DFT results

compound; system; method; lowest Te–O(carboxyl) Wiberg bond index; highest Wiberg bond index for coordination of the ligand's carboxyl oxygen to tellurium; Te–O(oxo) Wiberg bond order; minimum Te–OH Wiberg bond order; largest Wiberg index between tellurium and any coordinated OH⁻
aqueous-phase [TeO(C2H3O2)2(OH)3]−; "octahedral, singlet, ligand bound by 2 carboxyl O; ligand, in any protonation state: acetate"; ωB97M-V/SMD//B3LYP-D4 with no outer waters; 0.38; 0.40; 0.98; 0.60; 0.64